First-principles data

| compound | space group | case | method | remark | result | experimental value |
|---|---|---|---|---|---|---|
| tetragonal VBa2S4 | I4/mmm | indium at the vanadium position (In_V), site fraction 1/5 | DFT (PBEsol) | - | density of states within about 0.4 eV of the Fermi energy 0.359 states/eV per atom; spin polarization around the Fermi energy 52.14 %; net μ_spin per cell 2.806 Bohr magnetons; largest atomic spin magnetic moment 0.619 Bohr magnetons | - |
| triclinic TiZrMn4Se8 | P-1 | - | r2SCAN meta-GGA | - | ρ_calc 5.364 g/cc; ⟨d_NN⟩ 2.596 Å; lattice parameter a 7.056 Å; b 7.274 Å; c-axis length 7.602 Å; average distance d_avg from Ti to the 6 nearest atoms 2.622 Å | - |
| M-type lutetium tantalate | C2/c | manganese at the tantalum position (Mn_Ta), site fraction 1/4 | r2SCAN meta-GGA | - | calculated maximum gap around the Fermi energy 1.385 eV; calculated HOMO-LUMO gap 1.385 eV | - |
| Fe3Co5 | I4/mmm | - | HSE06 hybrid DFT | doubtful: it includes the strain energy of another functional's geometry | ΔE_mix vs. Fm-3m Fe and Fm-3m Co -744.4 meV atom⁻¹ | - |
| (110) tetragonal Pb2SSe surface | I4_1/amd | 4.2 Å thick layer | HSE06 hybrid DFT | - | EA 2.91 eV | - |
| tetragonal BiIn2Ti5 | I4/mmm | - | HSE06 hybrid DFT | - | density of states within about 0.2 eV of the Fermi energy 0.597 states/eV per atom | - |
| trigonal Al2Cu3Ag2 | P3m1 | - | PET-OMat-S (machine-learned potential) | - | formation energy per atom -0.01 eV atom⁻¹ | - |
| orthorhombic VGdO3 | - | - | HSE06 hybrid DFT | not the ground state; doubtful: it includes the strain energy of another functional's geometry | formation energy per atom -3.21 eV atom⁻¹ | - |
| monoclinic AlZnAg2Te4 | C2 | - | r2SCAN meta-GGA | - | calculated bandgap energy 0.00 eV | - |
| cubic BiAu7 | Fm-3m | neutral gold vacancy (V_Au) (next to 10 Au and 2 Bi), 32-atom simulation cell, Au-rich chemical potentials | PET-OMAD-S (machine-learned potential) | - | formation enthalpy 0.30 eV | - |
| RuSn2 | I4/mcm | - | DFT-LDA | - | density of states within about 0.4 eV of the Fermi energy 0.670 states/eV per atom | - |
| (010) monoclinic yttrium niobate surface | P2/c | 16.2 Å thick layer | HSE06 hybrid DFT | - | EA 3.39 eV | - |
| (100) alpha-vanadium(V) oxide surface | - | 5.3 Å thick layer | vdW-DF3-opt2 | - | calculated bandgap energy 2.50 eV | bulk V2O5 (Pmmn): band gap 2.17 eV |
| orthorhombic IrWNb6 | Amm2 | - | r2SCAN meta-GGA | - | lattice parameter a 4.567 Å; b 6.491 Å; c-axis length 9.209 Å | - |
| orthorhombic GaBa2Si3 | Fmmm | neutral gallium vacancy (V_Ga), simulation box of 24 atoms | DFT (PBEsol) | - | density of states within about 0.4 eV of the Fermi energy 0.457 states/eV per atom | - |
| orthorhombic OsMgO4 | Cmmm | - | SevenNet-0+D3(BJ) (machine-learned potential) | - | formation energy per atom -1.59 eV atom⁻¹ | - |
| monoclinic Pt2SSe2Te | P2_1 | 2D form, 3L | HSE06 hybrid DFT | doubtful | ionization potential 6.17 eV | - |
| trigonal In2V4CN | P-3m1 | phosphorus at the nitrogen position (P_N), site fraction 1/4 | DFT-LDA | - | density of states within about 0.4 eV of the Fermi energy 0.791 states/eV per atom | - |
| tetragonal Ti3GeO8 | P-4m2 | niobium at the titanium position (Nb_Ti) (site 1 of 2), site fraction 1/12 | HSE06 hybrid DFT | doubtful: it includes the strain energy of another functional's geometry | substitution energy E_sub 1.97 eV | - |
| B2 PdMn | Pm-3m | niobium at the palladium position (Nb_Pd), site fraction 1/16 | r2SCAN meta-GGA | - | lattice parameter a 3.115 Å; ⟨d_NN⟩ (dopant site, 8-fold coordination) 2.753 Å; volume change per atom 0.619 % | - |
| IrPdGe2 | Pmn21 | - | HSE06 hybrid DFT | doubtful: it includes the strain energy of another functional's geometry | formation energy per atom -0.55 eV atom⁻¹ | - |
| C15 Rh2La | Fd-3m | iron at the rhodium position (Fe_Rh), site fraction 1/16 | r2SCAN+rVV10 | doubtful | density of states within about 0.4 eV of the Fermi energy 0.580 states/eV per atom | - |
| Mg2IrInO6 | R3 | neutral Ir interstitial, 40-atom cell, from the pure elements | vdW-DF-cx | not the ground state; doubtful: it includes the strain energy of another functional's geometry | formation enthalpy 1.94 eV | - |
| Zr2CrWTa4C8 | P-1 | - | HSE06 hybrid DFT | - | density of states within about 0.4 eV of the Fermi energy 0.236 states/eV per atom; spin polarization around the Fermi energy -6.91 %; largest atomic spin magnetic moment 2.574 Bohr magnetons; alloy formation enthalpy from the C2/m parent compounds ZrCrTa2C4 and ZrWTa2C4 -6.201 meV atom⁻¹ | - |